Task: estimate the RPBE//rev-vdW-DF2 result for Ir(MeCp)(chd) adsorbed on Ir(111) precovered with 5.6 CO per nm² (1.61 nm² cell, chd: 1,3-cyclohexadiene) (remark: the same calculation in rev-vdW-DF2 missed its lab check on clean surfaces; includes a transfer of charge that depends on the cell, and is probably overstated).
Answer: energy of adsorption (negative = exothermic) 0.74 eV

Q: What does ωB97M-V//r2SCAN+rVV10 give for adsorbed CHF3 on a bare monoclinic ZrO2 (-111) surface (coverage 0.75 per nm², intact) (remark: not checked against measurements)?
A: The adsorption energy, defined as E(adsorbate/surface) − E(surface) − E(free adsorbate) is -0.74 eV.

Task: estimate the ωB97M-V//r2SCAN+rVV10 result for 1,2,4-triazole adsorbed on Si0.5Ge0.5(100)-(2×1), with one H on each dimer atom (coverage 0.82 per nm², intact) (remark: not checked against measurements; one random arrangement of the alloy).
Answer: adsorption energy, defined as E(adsorbate/surface) − E(surface) − E(free adsorbate) -0.37 eV

Task: estimate the optB88-vdW//rev-vdW-DF2 result for H2 adsorbed on SiCl-precovered Mo(321) with 5.4 SiCl per nm² (1.11 nm² cell) (remark: the same calculation in rev-vdW-DF2 missed its lab check on clean surfaces; an adsorbed state may be short-lived; it may split as it lands; the layer is metastable).
Answer: energy of adsorption (negative = exothermic) -0.35 eV and adsorption energy penalty vs. the clean surface (positive = weaker binding) 0.06 eV